Computed values

H interstitial in amorphous In-Mg-O (In:Mg = 5:1) (145-atom sample no. 4) was studied in DD-PBE0 + transition-state theory with r²SCAN prefactors (remark: a learned potential made the glass; the activation energy is too high, to judge by measurements on In-Ga-Zn oxides), where its activation energy for defect diffusion (charge +1, 100–400 °C) equals 0.93 eV and its base-10 logarithm of the diffusivity prefactor D_0 in cm²/s in the +1 charge state, 100–400 °C equals -1.6.
Within HSE06 (relaxed in HSE06) + transition-state theory with r²SCAN prefactors, H interstitial in amorphous In-W-O (In:W = 5:1) (165-atom sample no. 3) (remark: a learned potential made the glass; the activation energy is too high, to judge by measurements on In-Ga-Zn oxides) is found to have an activation energy for defect diffusion (charge +1, 100–400 °C) of 1.11 eV and a base-10 logarithm of the diffusivity prefactor D_0 in cm²/s in the +1 charge state, 100–400 °C of -1.7.
interstitial H in amorphous In-Ga-Zn oxide (In:Ga:Zn = 2:1:2) (161-atom sample no. 6) was studied in DD-PBE0 + transition-state theory with r²SCAN prefactors (remark: a learned potential made the glass; the activation energy is too high, to judge by measurements), where its activation energy for defect diffusion (charge +1, 100–400 °C) equals 1.17 eV and its base-10 logarithm of the diffusivity prefactor D_0 in cm²/s in the +1 charge state, 100–400 °C equals -1.7.
interstitial H in amorphous In-W-Zn oxide (In:W:Zn = 3:1:2) (155-atom sample no. 5) was studied in r²SCAN + transition-state theory (remark: a learned potential made the glass; the activation energy is too high, to judge by measurements on In-Ga-Zn oxides), where its activation energy for defect diffusion (charge +1, 100–400 °C) equals 1.19 eV and its base-10 logarithm of the diffusivity prefactor D_0 in cm²/s in the +1 charge state, 100–400 °C equals -1.9.
interstitial H in amorphous In2O3 (in cells of 150 atoms) (150-atom sample no. 1) was studied in r²SCAN + transition-state theory (remark: a learned potential made the glass; the activation energy is too high, to judge by measurements on In-Ga-Zn oxides), where its activation energy for defect diffusion (charge +1, 100–400 °C) equals 1.19 eV and its base-10 logarithm of the diffusivity prefactor D_0 in cm²/s in the +1 charge state, 100–400 °C equals -1.6.
Within HISS + transition-state theory with r²SCAN prefactors, H interstitial in amorphous In-W-O (In:W = 14:1) (156-atom sample no. 2) (remark: a learned potential made the glass; the activation energy is too high, to judge by measurements on In-Ga-Zn oxides) is found to have an activation energy for defect diffusion (charge +1, 100–400 °C) of 1.10 eV and a base-10 logarithm of the diffusivity prefactor D_0 in cm²/s in the +1 charge state, 100–400 °C of -0.9.
Within r²SCAN + transition-state theory, interstitial H in amorphous In-Si oxide (In:Si = 14:1) (152-atom sample no. 5) (remark: a learned potential made the glass; the activation energy is too high, to judge by measurements on In-Ga-Zn oxides) is found to have an activation energy for defect diffusion (charge +1, 100–400 °C) of 1.31 eV and a base-10 logarithm of the diffusivity prefactor D_0 in cm²/s in the +1 charge state, 100–400 °C of -1.8.
H interstitial in amorphous In-Sn-O (In:Sn = 9:1) (153-atom sample no. 4) was studied in HSE06 + transition-state theory with r²SCAN prefactors (remark: a learned potential made the glass; the activation energy is too high, to judge by measurements on In-Ga-Zn oxides), where its activation energy for defect diffusion (charge +1, 100–400 °C) equals 0.94 eV and its base-10 logarithm of the diffusivity prefactor D_0 in cm²/s in the +1 charge state, 100–400 °C equals -2.8.
H_i in a-In-Ga-Zn-O (In:Ga:Zn = 10:1:1) (177-atom sample no. 7) was studied in DD-PBE0 + transition-state theory with r²SCAN prefactors (remark: a learned potential made the glass; the activation energy is too high, to judge by measurements), where its activation energy for defect diffusion (charge +1, 100–400 °C) equals 1.19 eV and its base-10 logarithm of the diffusivity prefactor D_0 in cm²/s in the +1 charge state, 100–400 °C equals -0.8.